## V3WIr4 (No. 65)
DFT (r2SCAN) results
distance between the nearest vanadium and iridium atoms: 2.61 Å
distance between the nearest vanadium and tungsten atoms: 2.68 Å
distance between the nearest tungsten and iridium atoms: 2.68 Å

## Zr3TaC4 (No. 221)
DFT (r2SCAN) results
ε2 at 0.5 eV excluding the intraband (Drude) term: 14
ε2 at 0.75 eV excluding the intraband (Drude) term: 9.7
ε2 at 1 eV excluding the intraband (Drude) term: 7.0
ε2 at 1.25 eV excluding the intraband (Drude) term: 6.1
ε2 at 1.5 eV excluding the intraband (Drude) term: 6.5
ε2 at 2 eV excluding the intraband (Drude) term: 9.5

## LiAc2HS3 (No. 71)
DFT (r2SCAN) results
electron effective mass: 0.51 m_0

## GaOsO4 (No. 109)
hybrid DFT (HSE06) results
theoretical VBM–CBM gap: 1.31 eV

## Rb2Pb2O3 (No. 199)
DFT (r2SCAN) results
EFG tensor eigenvalue Vzz for O: 9.82 ×10²¹ V/m²
quadrupole asymmetry parameter for oxygen: 0.07
absolute value of the nuclear quadrupole coupling constant of oxygen: 6.08 MHz
highest pure quadrupole resonance frequency of oxygen: 1.82 MHz

## LaAcCuSe4 (P21/m)
r²SCAN+rVV10 results
density of states at the Fermi energy including spin-orbit interaction: 0.08 per eV per atom

## LaMgAu2Al2 (No. 164)
DFT (r2SCAN) results
density of states at the Fermi energy including spin-orbit interaction: 0.48 per eV per atom

## La2Pd5Cu2 (No. 123)
DFT (r2SCAN) results
electronic density of states at the Fermi level N(EF): 0.32 per eV per atom

## ZrTi2Rh3 (No. 123)
DFT (r2SCAN) results
mean atomic volume: 15.7 Å³/atom

## C6H8KN5O2 (No. 15)
r²SCAN+rVV10 results
nitrogen 2p occupation number per atom: 3.4
occupied N 2p band centre relative to the VBM: -3.20 eV
hydrogen 1s occupation number per atom: 0.5
occupied H 1s band centre relative to the VBM: -5.48 eV

## Ca2Zn12Ga5 (R-3m)
DFT (r2SCAN) results
mean atomic volume: 16.5 Å³/atom

## CaLa3Zn2 (No. 26)
DFT (r2SCAN) results
plasma energy: 2.14 eV
RMS Fermi velocity: 2.69 ×10⁵ m/s
interconnect figure of merit ρλ: 30.6 ×10⁻¹⁶ Ω m²
lowest free-carrier plasma energy: 1.88 eV
Drude plasma energy (maximum over directions): 2.53 eV
product of resistivity and electron mean free path along the most favourable axis: 22.8 ×10⁻¹⁶ Ω m²

## LaMgCu4 (No. 216)
DFT (r2SCAN) results
unscreened Drude ħω_p: 4.19 eV
position of the lowest plasmon resonance: 11.84 eV
localised surface plasmon Q factor (−ε1/ε2) for 633 nm light: 0.54
percentage of solar radiation absorbed by an opaque slab: 38 %
T_vis of a 10 nm film: 30 %
mean ε2 over 800–2500 nm (interband only, no Drude term): 45

## BaPdSi (No. 14)
DFT (r2SCAN) results
absorption cross section per unit volume of a small sphere in water from 400 to 700 nm: 23 μm²/μm³
absorption cross section per unit volume of a small sphere in water from 700 to 1350 nm: 6.9 μm²/μm³

## BaCuZn3 (Cmcm)
DFT (r2SCAN) results
theoretical VBM–CBM gap: 0.00 eV

## Cs2SrPa2S7 (No. 139)
r²SCAN+rVV10 results
electron effective mass for density of states calculations: 4.6 m_0
conduction-band effective DOS at room temperature: 2.5e+20 cm^-3
energy offset of the second conduction band from the first: 0.00 eV
hole mass: 1.3 m_0
valence band DOS mass: 4.2 m_0
effective density of states in the valence band at room temperature: 2.1e+20 cm^-3

## antimony selenoiodide (No. 62)
r²SCAN+rVV10 shifted to the HSE06 gap results
static index of refraction (electronic only): 3.23
high-frequency dielectric constant: 10.4
real refractive index (589 nm): 4.05
long-wavelength refractive-index anisotropy: 0.565
birefringence at 589 nm: 0.963
direct absorption onset at α = 1 μm⁻¹: 2.10 eV

## C4H4BrN2O3Rb (No. 14)
r²SCAN+rVV10 results
E above hull: 83 meV per atom
E_coh per atom: 4.83 eV atom⁻¹
crystal density: 2.53 g/cm^3

## Cu2Ti3Sb(PO4)6 (No. 146)
r²SCAN+U results
magnetization: 0.026 T

## LiY2AgTe4 (P2/m)
r²SCAN+rVV10 shifted to the HSE06 gap results
static index of refraction (electronic only): 2.91
high-frequency dielectric constant: 8.46
real refractive index (589 nm): 3.41
long-wavelength refractive-index anisotropy: 0.102
birefringence at 589 nm: 0.251
direct absorption onset at α = 1 μm⁻¹: 2.36 eV

## Sr2InAlO5 (No. 36)
r²SCAN shifted to the HSE06 gap results
index of refraction for a-polarized light (589 nm): 1.88
index of refraction along b at a wavelength of 589 nm: 1.86
refractive index along the c axis at 589 nm: 1.85

## CrSeS (No. 186)
r²SCAN+rVV10 results
EFG tensor eigenvalue Vzz for Cr: -4.42 ×10²¹ V/m²
quadrupole asymmetry parameter for chromium: 0.77
absolute value of the nuclear quadrupole coupling constant of chromium: 16.0 MHz
highest pure quadrupole resonance frequency of chromium: 8.76 MHz
EFG tensor eigenvalue Vzz for Se: -13.8 ×10²¹ V/m²
quadrupole asymmetry parameter for selenium: 0.14

## YMoN3 (Cmcm)
DFT (r2SCAN) results
hole effective mass along c: 0.49 m_0
mh* along a: 0.89 m_0
hole eff. mass (b direction): 38 m_0

## Sr2Pd3PtSb4 (No. 115)
DFT (r2SCAN) results
bandgap calculated with spin–orbit coupling (SOC): 0.00 eV